First-principles data

## BiSbTe3 (C2/m), two-dimensional structure, 1 layer
PBE+D3(BJ) results
⟨d_NN⟩: 3.038 Å
distance between the outermost atomic planes: 7.537 Å
unit cell dimension a: 4.290 Å
b: 7.453 Å

## Al4GeO8 (C2/m), (001) surface plane, 7.6 Å film
DFT-PBEsol results
⟨d_NN⟩: 1.786 Å
z_max − z_min of the slab's atomic positions: 6.753 Å
minimum atomic pair distance r_min: 1.722 Å

## delta1-molybdenum mononitride, (11-20) surface plane, 5.7 Å film
DFT-PBE results
⟨d_NN⟩: 2.091 Å
z_max − z_min of the slab's atomic positions: 4.159 Å
minimum atomic pair distance r_min: 2.060 Å

## rhombohedral Bi2Te3 (R-3m), sheet, 1 layer
r²SCAN+D3(BJ) results
⟨d_NN⟩: 3.095 Å
distance between the outermost atomic planes: 7.550 Å
unit cell dimension a: 4.373 Å

## ordered W0.8Mo0.2 (R-3m), (0001) surface plane, 13.7 Å film
DFT-PBEsol results
⟨d_NN⟩: 2.628 Å
z_max − z_min of the slab's atomic positions: 12.21 Å
minimum atomic pair distance r_min: 2.484 Å

## 4H-Ag (P63/mmc), (0001) surface, 12.1 Å film
DFT-PBE results
⟨d_NN⟩: 2.919 Å
z_max − z_min of the slab's atomic positions: 9.647 Å
minimum atomic pair distance r_min: 2.919 Å

## In3As2Sb (I-4m2), (100) surface plane, 6.6 Å film
DFT-PBEsol results
⟨d_NN⟩: 2.669 Å
z_max − z_min of the slab's atomic positions: 5.165 Å
minimum atomic pair distance r_min: 2.630 Å

## GeSb2Se4 (R3m), two-dimensional structure, 1 layer
rev-vdW-DF2 results
⟨d_NN⟩: 2.784 Å
distance between the outermost atomic planes: 10.55 Å
unit cell dimension a: 3.989 Å

## Co3Ge2 (P-6m2), (11-20) surface plane, 3.9 Å film
DFT-PBEsol results
⟨d_NN⟩: 2.385 Å
z_max − z_min of the slab's atomic positions: 2.363 Å
minimum atomic pair distance r_min: 2.371 Å

## MnFeCl4 (C2/m), two-dimensional structure, 2 layers
rVV10 results
⟨d_NN⟩: 2.509 Å
distance between the outermost atomic planes: 8.621 Å
mean layer spacing: 5.809 Å

## MgSiAs2 (P3m1), (11-20) surface, 4.0 Å film
DFT-PBEsol results
⟨d_NN⟩: 2.337 Å
z_max − z_min of the slab's atomic positions: 3.063 Å
minimum atomic pair distance r_min: 2.254 Å

## TiAl (P-6m2), (11-20) surface, 7.1 Å film
DFT-PBEsol results
⟨d_NN⟩: 2.713 Å
z_max − z_min of the slab's atomic positions: 5.476 Å
minimum atomic pair distance r_min: 2.678 Å

## CsCl-type cobalt monosilicide (Pm-3m), (110) surface plane, 11.8 Å film
DFT-PBE results
⟨d_NN⟩: 2.353 Å
z_max − z_min of the slab's atomic positions: 10.03 Å
minimum atomic pair distance r_min: 2.290 Å

## LuBa2Cu3O6 (P4/mmm), (101) surface plane, 3.6 Å film
DFT-r2SCAN results
⟨d_NN⟩: 1.995 Å
z_max − z_min of the slab's atomic positions: 2.397 Å
minimum atomic pair distance r_min: 1.744 Å

## cubic V4GaS8, (001) surface plane, 4.9 Å film
DFT-PBE results
⟨d_NN⟩: 2.301 Å
z_max − z_min of the slab's atomic positions: 2.845 Å
minimum atomic pair distance r_min: 2.265 Å

## Ti3CN2 (C2/m), (100) surface plane, 9.0 Å film
DFT-r2SCAN results
⟨d_NN⟩: 2.042 Å
z_max − z_min of the slab's atomic positions: 7.584 Å
minimum atomic pair distance r_min: 1.994 Å

## CoPtGeSi (P21), (100) surface plane, 8.9 Å film
DFT-PBEsol results
⟨d_NN⟩: 2.344 Å
z_max − z_min of the slab's atomic positions: 7.486 Å
minimum atomic pair distance r_min: 2.268 Å

## CdSe2O5 (C2/c), (001) surface plane, 5.2 Å film
DFT-PBEsol results
⟨d_NN⟩: 1.764 Å
z_max − z_min of the slab's atomic positions: 4.509 Å
minimum atomic pair distance r_min: 1.669 Å

## PtPdSi2 (Pmn21), (100) surface plane, 3.6 Å film
DFT-PBE results
⟨d_NN⟩: 2.431 Å
z_max − z_min of the slab's atomic positions: 2.550 Å
minimum atomic pair distance r_min: 2.431 Å

## anti-CdI2-type dititanium oxide (P-3m1), (11-20) surface plane, 7.4 Å film
DFT-PBE results
⟨d_NN⟩: 2.034 Å
z_max − z_min of the slab's atomic positions: 5.779 Å
minimum atomic pair distance r_min: 1.969 Å

## Ta2TiC3 (Immm), (001) surface plane, 4.7 Å film
DFT-PBE results
⟨d_NN⟩: 2.171 Å
z_max − z_min of the slab's atomic positions: 3.171 Å
minimum atomic pair distance r_min: 2.122 Å

## TaAs, (100) film, about 9 Å thick, with P for the outermost As
DFT-PBE results
⟨d_NN⟩: 2.524 Å
distance between the outermost atomic planes: 6.888 Å
substituent–host NN distance in the slab: 2.439 Å

## TaWN2 (P3m1), (11-20) surface plane, 6.1 Å film
DFT-PBEsol results
⟨d_NN⟩: 1.966 Å
z_max − z_min of the slab's atomic positions: 4.937 Å
minimum atomic pair distance r_min: 1.920 Å

## InGaAlAs3, (100) film, about 8 Å thick ({100} on the underlying tetragonal axes), with Sb for the outermost As
DFT-PBEsol results
⟨d_NN⟩: 2.518 Å
distance between the outermost atomic planes: 7.308 Å
substituent–host NN distance in the slab: 2.592 Å

## AuCuSn2 (P-3m1), (10-10) surface plane, 14.7 Å film
DFT-PBEsol results
⟨d_NN⟩: 2.641 Å
z_max − z_min of the slab's atomic positions: 13.08 Å
minimum atomic pair distance r_min: 2.593 Å

## monoclinic InGaO3 (C2/m), (100) surface plane, 6.5 Å film
DFT-PBE results
⟨d_NN⟩: 1.937 Å
z_max − z_min of the slab's atomic positions: 4.343 Å
minimum atomic pair distance r_min: 1.871 Å

## L10 AuAg (P4/mmm), (110) surface, 10.3 Å film
DFT-PBE results
⟨d_NN⟩: 2.885 Å
z_max − z_min of the slab's atomic positions: 8.274 Å
minimum atomic pair distance r_min: 2.854 Å

## Zr2PtZn (P4mm), (110) surface plane, 4.7 Å film
DFT-PBEsol results
⟨d_NN⟩: 2.694 Å
z_max − z_min of the slab's atomic positions: 2.770 Å
minimum atomic pair distance r_min: 2.602 Å

## TiMoN2 (P-3m1), (10-10) surface plane, 4.9 Å film
DFT (LDA) results
⟨d_NN⟩: 2.021 Å
z_max − z_min of the slab's atomic positions: 3.613 Å
minimum atomic pair distance r_min: 1.942 Å

## cubic BAs (F-43m), (110) surface, 8.5 Å film
DFT-PBEsol results
⟨d_NN⟩: 2.033 Å
z_max − z_min of the slab's atomic positions: 7.113 Å
minimum atomic pair distance r_min: 2.002 Å

## 4H-Cu (P63/mmc), (0001) surface, 14.5 Å film
DFT-PBEsol results
⟨d_NN⟩: 2.510 Å
z_max − z_min of the slab's atomic positions: 12.31 Å
minimum atomic pair distance r_min: 2.504 Å

## CaPd2As2 (I4/mmm), (100) surface, 6.4 Å film
DFT-r2SCAN results
⟨d_NN⟩: 2.582 Å
z_max − z_min of the slab's atomic positions: 4.709 Å
minimum atomic pair distance r_min: 2.435 Å